DFT results

formula	symmetry	system	functional	remark	intrinsic resistivity at 300 K [μΩ·cm]	measured
Mg2ScPd3	P4/mmm	-	r2SCAN	-	8	-
Ta3Nb3Pt2	R32, #155	-	r2SCAN	doubtful	223	-
TaRuIrRh	Pmmm, #47	using the TaRuIrCo cell parameters	PBEsol	-	8	-
TaNbWMo	P4mm, #99	-	r2SCAN	-	5	-
MoIrGeSi	Cmmm	-	PBEsol	-	25	-
TaNbVN3	P3, #143	-	PBEsol	-	25	-
Nb2Ti2CN	Pm, #6	-	PBEsol	doubtful: it relaxed to a cell whose proportions differ from the given one's by over 8%	48	-
hcp Rh	P63/mmc	-	PBEsol	-	8	Rh (phase not stated): resistivity = 4.3 μΩ cm (around room temperature)
Y3Ag2In	P4/mmm, #123	-	r2SCAN	-	39	-
TiZrSnC	P63mc	on the lattice of ScZrSnC	r2SCAN	-	25	-
ScGaAl	P-6m2	-	PBEsol	-	20	-
Zr2InC MAX phase	P63/mmc	-	r2SCAN	-	15	-
anti-NiAs-type niobium nitride	-	-0.8% strain applied along the [0001] axis	PBEsol	-	14	unstrained NbN (phase not stated): resistivity = 60 μΩ cm (300 K, nitrided powder)
TiAgZnAl	F-43m, #216	-	r2SCAN	-	44	-
HfNb2TiN2	Pm, #6	-	PBEsol	-	43	-
HfPd5Zn	P4/mmm, #123	using the NbPd5Zn cell parameters	r2SCAN	-	10	-
LaPd2Ga	P63/mmc, #194	using the ScPd2Ga cell parameters	r2SCAN	-	16	-
Nb	R-3m	-	PBEsol	-	18	Nb (bcc, Im-3m): resistivity = 14.6 μΩ cm
Hf3ZrCN3	P3m1	-	r2SCAN	-	25	-
RhCu4Al3	P3m1	-	r2SCAN	-	12	-
Ta2V4CN2	C2	on the lattice of Ta2Nb4CN2	r2SCAN	-	76	-
RuPt	I41/amd, #141	-	r2SCAN	-	11	-
Mo4ZnGeC2	P-6m2, #187	-	PBEsol	-	31	-
Y3PdCu2	P4/mmm	-	PBEsol	-	26	-